NbP (space group P63/mmc), started as NiAs type by GGA-PBEsol → density of states within about 0.2 eV of the Fermi level 0.403 states/eV per atom, energy relative to the Pnma structure -93.54 meV/atom
ZrW2TiSi4 (space group Pmm2), under 4 GPa pressure by RPBE → density of states within about 0.2 eV of the Fermi level 0.408 states/eV per atom
HfNb2CN2 (space group P3m1) by GGA-PBE → density of states within about 0.2 eV of the Fermi level 0.421 states/eV per atom
Pb4C3Ge (space group P3m1) by LDA → density of states within about 0.2 eV of the Fermi level 0.316 states/eV per atom
hexagonal tungsten carbide by GGA-PBEsol → density of states within about 0.2 eV of the Fermi level 0.149 states/eV per atom
Cu5Sn (space group P-6m2) by revPBE → density of states within about 0.2 eV of the Fermi level 0.324 states/eV per atom
K2RuCl3Br3 (space group R3m) by revPBE → density of states within about 0.2 eV of the Fermi level 0.648 states/eV per atom, spin polarisation near the Fermi level -99.99 %, largest spin moment on one atom 1.440 μB
Zr2TiPtSi4 (space group Pm), biaxially strained by -3% in the (001) plane, cell otherwise fixed by optB88-vdW (remark: doubtful: the average over energy may be far from the value at the Fermi level itself, and can even change the other way) → density of states within about 0.2 eV of the Fermi level 0.442 states/eV per atom
ReSTe (space group R3m), at 2 GPa by PBE+D3(BJ) → density of states within about 0.2 eV of the Fermi level 0.719 states/eV per atom, mean Fermi velocity 3.364 10⁵ m/s
PbSnSeTe (space group P3m1), at the lattice parameters of PbHgSeTe by r²SCAN (remark: doubtful) → density of states within about 0.2 eV of the Fermi level 0.073 states/eV per atom
Hf2CN (space group Pmmn), -2.4% biaxial strain in the (100) plane by optB88-vdW → density of states within about 0.2 eV of the Fermi level 0.199 states/eV per atom, energy relative to the unstrained cell 27.03 meV/atom, mean in-plane stress, positive in tension -15.10 GPa
Nb4C2PS (space group P-6m2), (0001) biaxial strain, ε = +1.2% by LDA → density of states within about 0.2 eV of the Fermi level 0.411 states/eV per atom